| crystal | space group | system | functional | result |
|---|---|---|---|---|
| MoSi2-type Au2Al | - | Mn_Al, 1 in 9 | v2-sregTM | electronic DOS in a window of about ±0.4 eV centered on the Fermi energy 0.252 states/eV per atom; spin polarisation in the vicinity of the Fermi level 3.19 %; net μ_spin per cell 3.945 μB; maximum atom-resolved spin moment 3.845 μB |
| Sr2AgGe2 | C2/m, monoclinic | - | HSE06 | electronic DOS in a window of about ±0.4 eV centered on the Fermi energy 0.310 states/eV per atom |
| MoVSe4 | P-6m2 | neutral Mo vacancy, 24-atom cell | LDA | electronic DOS in a window of about ±0.4 eV centered on the Fermi energy 0.621 states/eV per atom; spin polarisation in the vicinity of the Fermi level -7.78 %; net μ_spin per cell 3.534 μB; maximum atom-resolved spin moment 1.105 μB |
| ordered CaMg1.5Zn0.5 | R-3m, rhombohedral | O_i[0], 24-atom cell | r²SCAN | electronic DOS in a window of about ±0.4 eV centered on the Fermi energy 0.538 states/eV per atom |
| Si7C3 | I-4m2, tetragonal | V_C[0] (site 2 of 2), 50-atom cell | mBEEF | electronic DOS in a window of about ±0.4 eV centered on the Fermi energy 0.137 states/eV per atom |
| TiS | P63/mmc | Ta substituting for Ti, 1 in 18 | HSE06 | electronic DOS in a window of about ±0.4 eV centered on the Fermi energy 0.420 states/eV per atom |
| Hf3RhCo2Al3 | P31m | neutral Hf vacancy, 27-atom cell | AM05 | electronic DOS in a window of about ±0.4 eV centered on the Fermi energy 0.704 states/eV per atom |
| Sc3Pd2In3 | P-62m | neutral Pd vacancy, 24-atom cell | PBEsol | electronic DOS in a window of about ±0.4 eV centered on the Fermi energy 0.644 states/eV per atom |